{"compound": "alpha-cristobalite SiO2 (101) surface, single silanol coverage 4.9 /nm²", "system": "reaction O-BiCl2* + Sb(SiMe3)3 → O-BiCl(Sb(SiMe3)2)* + SiMe3Cl (ligand swap with a co-reactant; following O-H* + BiCl3 → O-BiCl2* + HCl; the grafted Bi is bonded to one O of the surface), surface supercell of 1.63 nm²", "method": "transition-state theory on HSE06-D3(BJ)//r2SCAN+rVV10", "remark": "not checked against measurements", "lg(k/s⁻¹), adsorbed state → TS, at 100 °C": -0.7, "lg(k/s⁻¹), adsorbed state → TS, at 200 °C": 2.0, "lg(k/s⁻¹), adsorbed state → TS, at 300 °C": 3.8, "lg(k/s⁻¹), adsorbed state → TS, at 400 °C": 5.0}